Simulation summary

the MgZn3O4 (11-20) surface in P3m1, No. 156 (film 6.6 angstroms in thickness) was studied in r²SCAN+rVV10, where its electron affinity equals 3.81 eV.

A sheet of SnPtS4 in P2/m, No. 10 (1L) was studied in GGA-PBEsol, where its electron affinity equals 4.89 eV.

Within SevenNet-0 (machine-learned potential), Mo2AsP in Pmn21 is found to have a K_0 of 174 GPa.

The (001) surface of orthorhombic Bi2Se3 in Pnma (17.1 Å film) was studied in vdW-DF2, where its ionization potential equals 5.46 eV.